Simulation summary

compound; space group; case; theory; result; measured
trigonal SnSi4C5; P3m1; -; PET-MAD-S 1.6 (machine-learned potential); "softest optical mode frequency at q = 0 (negative if unstable) 104.1 1/cm; lattice thermal conductivity at room temperature, averaged over x, y and z 145.6 W/(m·K); κL (⊥ c, 300 K) 186.8 W/(m·K); phonon thermal conductivity along the c-axis at room temperature 63.15 W/(m·K); κl,avg (300 K, no isotope scattering) 179.6 W/(m·K)"; -
CdHgSe2; I-42d; -; PET-OMAD-S (machine-learned potential); softest optical mode frequency at q = 0 (negative if unstable) 24.85 1/cm; -
C11b Zr2Pd; -; [110]–[001] shear strain: +1.5%; PET-MAD-S 1.6 (machine-learned potential); softest optical mode frequency at q = 0 (negative if unstable) 106.9 1/cm; -
tetragonal yttrium orthovanadate (YVO4); I4_1/amd; under biaxial strain of -3% in the (001) plane; PBEsol; "softest optical mode frequency at q = 0 (negative if unstable) -32.26 1/cm; one-third of the trace of the high-frequency dielectric tensor 4.414; long-wavelength refractive index n∞ averaged over polarisation directions 2.101; signed birefringence (nε − nω) 0.199"; unstrained YVO4 (tetragonal, I41/amd): refractive index = 2.1 (single crystal, average index), size of the birefringence = 0.23 (single crystal, at 589 nm)
trigonal InGaAlAs3; P3m1; -; GFN1-xTB (tight binding); softest optical mode frequency at q = 0 (negative if unstable) 13.72 1/cm; -
tetragonal AuGaSe2; P4_2/m; under biaxial strain of -1% in the (110) plane; PBEsol; softest optical mode frequency at q = 0 (negative if unstable) 41.48 1/cm; -
orthorhombic In2BiSbS6; Pmn2_1; -; PBEsol; softest optical mode frequency at q = 0 (negative if unstable) 21.28 1/cm; -
cubic Mn3Ga; Fm-3m; -; PBEsol; softest optical mode frequency at q = 0 (negative if unstable) 133.3 1/cm; -